With r2SCAN+U, we obtain for hexagonal MnInO₃ (space group P6₃cm, #185) (for T = 300 K) a κ_L along a in a single 100 nm grain of 3.6 W m⁻¹ K⁻¹, a lattice thermal conductivity κ_L of an individual 100 nm crystallite along the b axis of 3.6 W m⁻¹ K⁻¹ and a κ_L along c in a single 100 nm grain of 4.7 W m⁻¹ K⁻¹.
Calculations on Na2BeGeO4 (space group P21/c) with DFT-r2SCAN yield a highest infrared-active longitudinal optical mode frequency of 988 cm^-1.
With DFT-HSE06, we obtain for the Sc 2p3/2 core level of perovskite YScO₃ a binding energy relative to the valence band maximum of 397.41 eV.
With HSE06 + spin-orbit coupling, we obtain for p-type carriers in Hf₂SeS₃ (space group P3̄m1, #164) a Seebeck coefficient at 300 K and a carrier concentration of 1e+18 cm⁻³ of 560 μV/K, a Seebeck coefficient at 300 K and a carrier concentration of 1e+19 cm⁻³ of 363 μV/K, a Seebeck coefficient at 300 K and a carrier concentration of 1e+20 cm⁻³ of 178 μV/K and a Seebeck coefficient at 300 K and a carrier concentration of 1e+21 cm⁻³ of 43 μV/K.